Sb substituting for Se in Mg2SeTe in P4/mmm (6.25% Sb) was studied in r2SCAN meta-GGA, where its lattice constant a equals 4.062 Å, its lattice constant c equals 5.757 Å, its mean distance from the doped site to its 6 nearest neighbours equals 3.041 Å and its change in volume per atom equals 0.925 %. Hf4Mn in I4/m, no. 87 was studied in r2SCAN meta-GGA, where its lattice constant a equals 7.807 Å and its lattice constant c equals 3.230 Å. Cd3HgSe2Te2 in Cm, no. 8 was studied in r2SCAN meta-GGA, where its lattice constant a equals 16.60 Å, its lattice constant b equals 4.495 Å and its lattice constant c equals 7.761 Å. La3Si2N3O4 in I-4m2, no. 119 was studied in r2SCAN meta-GGA, where its lattice constant a equals 3.662 Å and its lattice constant c equals 21.29 Å.